Simulation summary

BaSiF6 in Fm-3m
functional: HISS
theoretical smallest direct gap: 10.15 eV

BTe in Fmm2, on the lattice of BSe
functional: DFT-LDA
average DOS within approximately ±0.2 eV of the Fermi level: 0.108 states/eV per atom

hexagonal HfNiP in P6̄m2, No. 187
functional: r2SCAN meta-GGA
intrinsic resistivity at 300 K: 45.1 μΩ cm

tetragonal TaTiGe in I4/mmm, No. 139
functional: HSE06 hybrid DFT
formation energy: -0.51 eV per atom